Computed values

tetragonal NbCs$_2$SeBr$_5$ (space group I4mm) | r2SCAN+rVV10 | density: 4.59 g/cm³ | energy above competing phases: -1 meV/atom | cohesive energy: 3.56 eV/atom
tetragonal intermetallic LaRhTl$_5$ (space group P4/mmm) | r2SCAN meta-GGA | density: 11.54 g/cm³ | energy above competing phases: -6 meV/atom | cohesive energy: 3.12 eV/atom | states at Fermi level: 0.37 per eV per atom
Lu2CdS4 (space group Fd-3m) | r2SCAN+rVV10 | density: 5.87 g/cm³ | energy above competing phases: -24 meV/atom | cohesive energy: 5.18 eV/atom [lab value: density 5.85 g/cm³ (spinel)]
monoclinic KFeS$_2$ (potassium iron sulfide) (space group C2/c) | r2SCAN+rVV10 | density: 2.74 g/cm³ | energy above competing phases: -46 meV/atom | cohesive energy: 4.03 eV/atom [lab value: density 2.663 g/cm³ (pore-free reference density)]